Within PET-OMAD-S (machine-learned potential), tetragonal C2GeSi (P-4m2) is found to have a mixing energy relative to SiC and GeC in the F-43m structure of 14.52 meV per atom.
The Cu(Zn) defect in monoclinic CdH4O4Zn (P2/m) (substituted fraction x = 1/4) was studied in DFT (LDA), where its total spin moment per cell equals 1 μ_B and its maximum local spin moment equals 0.602 μ_B.
Experimentally, Tc (P63/mmc) has a work function of 4.58 eV (polycrystal). The (0001) facet of hexagonal close-packed Tc (8.8-Å-thick slab) was studied in DFT-PBE, where its workfunction equals 4.7 eV.
The (110) facet of B2 TiZn (10.9-Å-thick slab) was studied in DFT-PBE, where its workfunction equals 4.2 eV.
Within r²SCAN+D3(BJ), the (11-20) facet of trigonal AlGaN2 (P3m1) (4.8-Å-thick slab) is found to have a computed VBM–CBM gap of 1.9 eV.
rhombohedral CdHgSSe (R3m) was studied in revPBE+D3(BJ), where its average volume per atom equals 27 Å3/atom.
The Ge(Al) defect (site 1 of 3) in monoclinic Al5Ni (C2/m) (+4.5% (001) biaxial strain ({111} of the parent cubic lattice), 20% Ge-doped) was studied in DFT-PBEsol, where its electronic density of states near the Fermi level (within about 0.4 eV) equals 0.427 states/eV per atom.
In the lab, Co (fcc, Fm-3m) shows a work function of 5 eV. Within optB88-vdW, the (111) facet of cubic Co (Fm-3m) (10.2-Å-thick slab) is found to have a workfunction of 5.0 eV.